Simulation summary

formula  symmetry  system  method  remark  result  experiment
CN2Ta3Zr3  P3m1, #156  -  GGA-PBEsol  -  resistivity ρ at 300 K 89.0 μΩ cm  -
Mo2S8TaW  P3m1, #156  +0.5% equibiaxial strain in (0001)  LDA  -  average DOS within approximately ±0.4 eV of the Fermi level 0.185 states/eV per atom  -
LaPt2CuSi2  P-3m1  -  r2SCAN+SOC  -  average DOS within approximately ±0.2 eV of the Fermi level 0.485 states/eV per atom  -
Al2SSe3Zn  Cm, #8  -  r²SCAN  -  average bond length from Se to its 3 closest atoms 2.421 Å; average bond length from S to its 3 closest atoms 2.309 Å  -
CuGa2LiS2Se2  C2, #5  -1.2% equibiaxial strain in (010)  GGA-PBEsol  -  average volume per atom 20.2 Å³ per atom  -
AgAu4In  C2/m, #12  -  GGA-PBEsol  -  lattice constant a 4.979 Å; b 8.942 Å; c-axis lattice parameter 4.980 Å; density 15.94 g/cm^3; mean nearest-neighbor separation 2.896 Å; lattice angle β of the conventional cell 108.3 deg  -
Au2IrRu  I-4m2, #119  -  HSE12s  -  average volume per atom 15.3 Å³ per atom  -
ordered Cd2SnSe0.5Te2.5  P3m1, #156  -  rSCAN  -  computed VBM–CBM gap 0.00 eV  -
As2Ga7P3Sb2  R3m, #160  -  r²SCAN  -  softest optical mode frequency at q = 0 (negative if unstable) 34.02 cm⁻¹  -
ordered Hf0.5Zr0.5Ni2  F-43m, #216  -  HSEsol  -  computed VBM–CBM gap 0.00 eV  -
wurtzite Si0.5Ge0.5  P63mc, #186  +1.2% equibiaxial strain in (0001)  LDA  -  computed E_g^dir 0.155 eV  -
ordered Ta0.75Nb0.25NiGa  P-43m, #215  -  SevenNet-l3i5 (machine-learned potential)  -  Hill shear modulus 22.35 GPa; modulus of elasticity (Hill average) 64.27 GPa; maximum phonon frequency at Γ (simulation cell) 255.9 cm⁻¹; TaNiGa–NbNiGa mixing energy (F-43m endmembers as reference) -1.425 meV/atom; polycrystalline Poisson's ratio ν (Hill average) 0.438; v_L (polycrystal) 4.461 km s⁻¹  -
PtS3Se3Sn2  P3m1, #156  -  rVV10  -  softest optical mode frequency at q = 0 (negative if unstable) 22.64 cm⁻¹  -
As2In3  P-3m1, #164  -  MACE-MPA-0 (machine-learned potential)  doubtful: it relaxed to a cell whose proportions differ from the given one's by over 8%  C44 13.70 GPa; polycrystalline Poisson's ratio ν (Hill average) 0.410; v_L (polycrystal) 2.593 km s⁻¹; polycrystalline shear wave velocity 1.014 km s⁻¹; θ_D^el 111.8 K  -
rock-salt CaO  Fm-3m, #225  -  r²SCAN  -  static dielectric constant 14.0  static permittivity 11.8 (NaCl type)
Nb3Ru4Cu  I4/mmm  -  HSE  -  average volume per atom 14.9 Å³ per atom  -
Ge5Sn  P3m1, #156  external pressure of 4.5 GPa  GFN1-xTB (tight binding)  -  average volume per atom 24.1 Å³ per atom  -
AgAu2Mg3  P4/mmm, #123  -  SevenNet-l3i5 (machine-learned potential)  -  softest optical mode frequency at q = 0 (negative if unstable) 49.01 cm⁻¹  -
SiW2  I4/mcm, #140  -  HSE  -  average DOS within approximately ±0.2 eV of the Fermi level 0.440 states/eV per atom  -
GaNbO4  I-4, #82  -  GGA-PBEsol  doubtful  v_L (polycrystal) 5.305 km s⁻¹; θ_D^el 293.6 K  -
TiPtS3Se  P3m1  +0.8% biaxial strain in the (0001) plane  rVV10  without LO-TO splitting  highest optical phonon frequency at Γ 319 cm⁻¹  -
ordered Ga0.4Al0.6P0.6As0.4  Imm2, #44  external pressure of 2 GPa  RS-DDH  -  computed VBM–CBM gap 2.08 eV  -
AgBaSn3  I4mm, #107  -  PBEsol+U  -  average volume per atom 28.0 Å³ per atom  -
Au3CuHf2  P4mm, #99  -  GGA-PBEsol  -  bulk elastic modulus 169 GPa  -